Task: estimate the PET-OMat-S (machine-learned potential) result for a platinum substitutional on iridium (PtIr) in CaIrO4 (P21/c) (on 1 of 4 sublattice sites).
Answer: ΔE_sub 1.35 eV

Task: estimate the TM result for a bismuth substitutional on antimony (BiSb) (site 1 of 2) in Sc8SnSb5 (I-4) (on 1 of 10 sublattice sites) (remark: doubtful: it includes the strain energy of another functional's geometry).
Answer: ΔE_sub 0.66 eV

Q: What does HSE06 hybrid DFT give for a (10-10) slab of NaSrBi (slab thickness of about 7 Å, indexed in the ordered cell, Sr atoms nearest the surface replaced with Ba)?
A: The valence band maximum below the vacuum level is 2.93 eV.

Q: What does GAM give for the (010) face of CsAu2P (Cmcm) (14.4 Å thick)?
A: The electron affinity is 1.95 eV.

Q: What does AM05 give for Sr2Pt2In (C2/c) (remark: doubtful: it includes the strain energy of another functional's geometry)?
A: The formation enthalpy is -0.79 eV/atom.

Task: estimate the N12 result for TlGeSbBr6 (P312).
Answer: direction-averaged optical dielectric constant 4.637 and directionally averaged long-wavelength refractive index 2.153

Task: estimate the DFT-LDA result for MgMnTeSe (Pmm2).
Answer: magnetic moment per atom 1.25 μB/atom

Task: estimate the PET-OMat-S (machine-learned potential) result for the (11-20) face of SnSi3CGe3 (R3m) (5.7 Å thick).
Answer: surface energy σ 1.02 J m-2

Task: estimate the r2SCAN meta-GGA result for a (0001) slab of MnPt2Ni9 (approx. thickness: 12 Å, orientation: {111} (parent cubic basis), substitution: Pd for outermost Ni).
Answer: WF 5.03 eV

Q: What does r2SCAN meta-GGA give for the (100) face of VNi2Ga (I4/mmm) (5.9 Å thick) (remark: doubtful: it includes the strain energy of another functional's geometry)?
A: The surface energy σ is 2.09 J m-2.

Task: estimate the DFT (PBEsol) result for a sheet of ScOBr.
Answer: electron affinity 3.98 eV

Task: estimate the r2SCAN meta-GGA result for the (11-20) face of chromium aluminum carbide (R3m) (5.6 Å thick) (remark: doubtful).
Answer: magnetic moment per atom 0.49 μB/atom